## orthorhombic In$_{5}$Ag$_{3}$ [Amm2]
PET-OMat-S (machine-learned potential) results
volume per atom: 23 A^3/atom

## monoclinic Ta$_{2}$InLuO$_{8}$ [P2], -1.5% biaxial strain in the (001) plane
GGA-PBEsol results
harmonic average of the effective mass of holes over crystal directions: 1.471 m₀
strain energy: 5.316 meV per atom
mean in-plane normal stress in the tension-positive convention: -4.341 GPa